Simulation summary

crystal	system	functional	remark	result
the gas-phase reaction MgCpBr → MgCp + Br	-	CCSD(T)//PBE0-D3(BJ)	not checked against measurements	bond dissociation enthalpy at 298 K 412.9 kJ/mol
gas-phase reaction AuCl(vtms) → AuCl + SiMe3(vinyl)	vtms: vinyltrimethylsilane	PBE0-D3(BJ)	this method missed its lab check	bond dissociation enthalpy at 298 K 217.5 kJ/mol; reaction entropy at 298 K and 1 bar 162 J/(mol K)
the gas-phase reaction GaMe(NMe2)2 → Ga(NMe2)2 + Me	-	PBE0-D3(BJ)	not checked against measurements	bond dissociation enthalpy at 298 K 312.0 kJ/mol; reaction entropy at 298 K and 1 bar 152 J/(mol K)
gas-phase reaction GaMe3(NH2Me) → GaMe3 + MeNH2	-	CCSD(T)//PBE0-D3(BJ)	-	bond dissociation enthalpy at 298 K 82.3 kJ/mol
the gas-phase reaction VBr2 → VBr + Br	-	r2SCAN-D4//PBE0-D3(BJ)	-	bond dissociation enthalpy at 298 K 395.9 kJ/mol
gas-phase reaction GeH2(thf) → GeH2 + THF	thf: tetrahydrofuran	r2SCAN-D4//PBE0-D3(BJ)	not checked against measurements	bond dissociation enthalpy at 298 K 82.6 kJ/mol
gas-phase reaction W(C2Me2)(CO)5 → W(CO)5 + butyne	C2Me2: 2-butyne, butyne: 2-butyne	r2SCAN-D4//PBE0-D3(BJ)	this method missed its lab check	bond dissociation enthalpy at 298 K 129.4 kJ/mol
gas-phase reaction ZrI2 → ZrI + I	-	CCSD(T)//PBE0-D3(BJ)	not checked against measurements; a ground state's spin is unsure; spin-orbit coupling is treated only roughly	bond dissociation enthalpy at 298 K 388.1 kJ/mol